Computed values

We ran HSE06 on Pca2₁ Hf0.5Zr0.5O2 with 18.8% Fe on cation sites, compensated by vacancies on 4.69% of O sites (no applied stress, one SQS realization with cell contents Hf13Zr13Fe6O61) (remark: not checked against measurements; an electronic state is unsure) and found that its calculated band gap (counting any defect levels) is 3.37 eV.

When the Σ73 (830)[001] symmetric tilt grain boundary in fcc Cu is calculated with r2SCAN + Landauer transport (remark: this method missed its lab check), the specific resistance is 0.154 fΩ m², the mean electron reflection probability is 15.0 % and the Landauer conductance per area is 0.9765 ×10¹⁵ S/m².

We ran r2SCAN+rVV10 on rock salt ZnO with Li on 4.17% of the cation sites and In on 4.17% of the cation sites (stress-free, one quasi-random Zn44Li2In2O48 cell) (remark: the same calculation in HSE06 missed its lab check) and found that its calculated band gap (counting any defect levels) is 1.57 eV.

When interstitial S in the Ru(0001) subsurface (1.7 S nm⁻², minimum-energy site for 2.15 Å ≤ depth ≤ 4.3 Å) is calculated with BEEF-vdW on rescaled rev-vdW-DF2 geometries (remark: the same calculation in rev-vdW-DF2 missed its lab check on pure metals; metastable, as a structure with a displaced host atom lies lower), the absorption energy (S taken from gaseous H2S minus H2, negative if exothermic) is 3.93 eV and the energy relative to S on the surface is 6.35 eV.

We ran B2GP-PLYP-D3(BJ)//ωB97X-D3(BJ) on the gas-phase dissociative ionization e⁻ + GeCl2I → GeClI + Cl⁺ + 2 e⁻ (remark: not checked against measurements) and found that its thermochemical threshold energy at 0 K is 14.96 eV.

When a Zn atom (bonded to 4 O at 1.96 to 2.12 Å) in reduced-density amorphous InGaZnO4 (ρ = 5.24 g cm⁻³) (defect-free quenched configuration #6) is calculated with LAK on r2SCAN geometries (remark: such values missed their lab check; a learned potential made the glass), the quadrupole coupling C_Q of ⁶⁷Zn is 10.6 MHz.

When rutile-structured TiO2 with Al-for-Ti and F-for-O substitutions (1 and 1, respectively, per 8-f.u. supercell) (lowest-energy configuration found, (101) film coherently strained to IrO2, space group P1, ideal rutile axes) is calculated with GGA-PBEsol (remark: not checked against measurements; for one orientation of the dopants), the lattice constant a is 4.628 Å, the lattice constant b is 4.473 Å, the lattice constant c is 2.944 Å, the volume per formula unit is 30.47 Å³ and the largest deviation of a cell angle from 90° is 0.9 degrees.

When SiH3Cl(ads) → SiH3(ads) + Cl(ads) on CoSi(100) with mixed Co/Si termination is calculated with harmonic transition-state theory on optB88-vdW//rev-vdW-DF2 (remark: the same calculation in rev-vdW-DF2 missed its lab check on barriers; it probably has a faster way to split), the log10 of the forward rate constant in s⁻¹ (200 °C) is 8.8, the log10 of the forward rate constant in s⁻¹ (300 °C) is 9.5, the log10 of the forward rate constant in s⁻¹ (400 °C) is 10.0, the log10 of the backward rate constant in s⁻¹ (300 °C, per site at unit coverages) is 9.8 and the log10 of the reaction probability per collision from the gas (300 °C) is 0.0.